## elementary reaction Mo(C6H6)(CO)3(ads) → Mo(cyclo[CCHCHCHCHCH])(CO)3(ads) + H(ads) on Mo(110) bearing 9.1 pre-adsorbed CO per nm², 1.75 nm² cell
optB88-vdW//rev-vdW-DF2 results
remark: the same calculation in rev-vdW-DF2 missed its lab check on clean surfaces' barriers; the barrier may be too high, as the path starts above the reactants' lowest state; any barrier to entering the layer is left out
E_TS relative to the gas-phase reactant: -1.69 eV

## reaction Ni(dmap)2* → Ni(dmap)* + dmap* on Ni/Si-terminated NiSi(111) precovered with 3.9 I per nm², 1.54 nm² cell, dmap: 1-dimethylamino-2-propoxide
optB88-vdW//rev-vdW-DF2 results
remark: the same calculation in rev-vdW-DF2 missed its lab check on clean surfaces' barriers; any barrier to entering the layer is left out
E_TS relative to the gas-phase reactant: -3.71 eV

## (CH3)2NNH2* → CH3N(CH2)NH2* + H* on Ru(0001) precovered with 2.0 CH2CHCHCH2/nm², 1.02 nm² cell
RPBE//rev-vdW-DF2 results
remark: any barrier to entering the layer is left out
E_TS relative to the gas-phase reactant: 0.98 eV

## transfer of one oxygen atom from HCOOH* to the surface, leaving CHOH*, on Ir(211) initially covered with 1.6 EtCp groups/nm², 1.82 nm² cell
rev-vdW-DF2 results
remark: this method missed its lab check on clean surfaces' barriers; any barrier to entering the layer is left out
E_TS relative to the gas-phase reactant: -0.43 eV